A two-dimensional (2D) nanosheet of ZrSn2SeS5 was studied in r2SCAN, where its CBM effective mass equals 0.69 mₑ.
Within r2SCAN, Na3TaNb2O9 (Amm2, No. 38) is found to have a CBM effective mass of 0.51 mₑ.
A two-dimensional (2D) nanosheet of 2H-SnS2 (N = 2 layers) was studied in LDA, where its CBM effective mass equals 0.37 mₑ.
Within PBE, AlGaH6 (Imma, No. 74) is found to have a CBM effective mass of 0.38 mₑ.